Within PBEsol, the Zn_Pt⁰ defect in IrPt2Zn intermetallic in Cmmm (32-atom host supercell, chemical potentials taken from the elemental phases) is found to have a formation enthalpy of 0.07 eV.

A neutral Mg vacancy (site 1 of 2) in Mg7TiH16 in Fm-3m (24-atom cell, from the pure elements) was studied in SevenNet-0 (machine-learned potential), where its formation enthalpy equals 0.89 eV.

The Rh_Sc⁰ defect in scandium rhodium carbide (ScRh3C) in Pm-3m (35-atom host supercell, chemical potentials taken from the elemental phases) was studied in r²SCAN+D3(BJ)-ATM, where its formation enthalpy equals 4.74 eV.

Within r²SCAN, the Rh_Mn⁰ defect in Ca2MnRh3 intermetallic in R-3m (36-atom host supercell, chemical potentials taken from the elemental phases) (remark: doubtful: it includes the strain energy of another functional's geometry) is found to have a formation enthalpy of 0.11 eV.

The N_i⁰ defect in BaAu11Zn intermetallic in P-1 (26-atom host supercell, chemical potentials taken from the elemental phases) was studied in PBEsol, where its formation enthalpy equals 2.37 eV.

A neutral O interstitial in Y3Zn4Ga4 in C2/m (33-atom cell, from the pure elements) was studied in r²SCAN, where its formation enthalpy equals -3.53 eV.

Within r²SCAN+D3(BJ), the V_Te⁰ defect (site 2 of 2) in ordered Cd0.5Hg0.5Te in P2_1/c (32-atom host supercell, chemical potentials taken from the elemental phases) is found to have a formation enthalpy of 1.57 eV.

Within r²SCAN, a neutral H interstitial in K2HN3C3O3 in Cmcm (24-atom cell, from the pure elements) is found to have a formation enthalpy of 1.97 eV.